CdZn₄Se₅ (I-4m2) | r²SCAN | high-frequency relative permittivity 6.48 | minimum optical phonon frequency at q = 0 42 cm^-1 | highest phonon frequency 241 cm^-1
CsAuSe (Cmcm) | r²SCAN | high-frequency relative permittivity 4.50
AlPS₄ (P-42c) | r²SCAN | high-frequency relative permittivity 3.83 | minimum optical phonon frequency at q = 0 52 cm^-1 | top of the phonon spectrum at Γ with the LO–TO correction applied 599 cm^-1 | mean polar phonon frequency 310 cm^-1
Li₂ZrS₃ (C2/c) | r²SCAN | high-frequency relative permittivity 7.07 | minimum optical phonon frequency at q = 0 86 cm^-1 | top of the phonon spectrum at Γ with the LO–TO correction applied 420 cm^-1 | mean polar phonon frequency 118 cm^-1
TlCa₂SbTe₄ (Cmmm) | LDA | high-frequency relative permittivity 23.27 | minimum optical phonon frequency at q = 0 37 cm^-1 | top of the phonon spectrum at Γ with the LO–TO correction applied 197 cm^-1 | average Born effective charge of Tl 3.31 e | largest principal refractive index 5.01
KBaScF₆ (Imm2) | r²SCAN | high-frequency relative permittivity 2.32 | wavenumber of the softest optical phonon -156 cm^-1 | highest phonon frequency 524 cm^-1
CsHgBr₃ (P3₁21) | r²SCAN | high-frequency relative permittivity 4.00
KClF (I4/mmm) | HSE06 | high-frequency relative permittivity 2.26 | minimum optical phonon frequency at q = 0 66 cm^-1 | top of the phonon spectrum at Γ with the LO–TO correction applied 496 cm^-1